Simulation summary

HSE06 on r2SCAN geometries gives an O atom (bonded to 1 In, 2 Ga and 1 Zn; 3.69 Å from the defect) at an O vacancy (charge 0; the missing O was bonded to 1 Ga and 2 Zn; nearest metals Zn at 1.4 Å, Zn at 1.6 Å, Ga at 1.6 Å, Zn at 3.5 Å and Ga at 3.6 Å) in amorphous InGaZnO<sub>4</sub> with a low mass density of 5.24 g cm⁻³ (remark: such values missed their lab check; a learned potential made the glass) a ¹⁷O quadrupolar coupling constant C_Q of 4.02 MHz. r2SCAN gives an O atom (of a hydroxyl; neighbours Ga at 1.85 Å (which has 4 O), In at 2.22 Å (6 O); H at 0.969 Å; 0.97 Å from the defect) at interstitial H (charge +1; as a hydroxyl; nearest metals Ga at 2.5 Å, In at 2.7 Å, Ga at 2.8 Å, In at 3.1 Å and Ga at 3.2 Å) in a-InGaZnO (In:Ga:Zn = 1:4:1) (remark: such values missed their lab check; a learned potential made the glass; the sign means little, as η is near 1) a ¹⁷O quadrupolar coupling constant C_Q of 7.14 MHz and an asymmetry parameter η of the electric field gradient tensor of 0.89.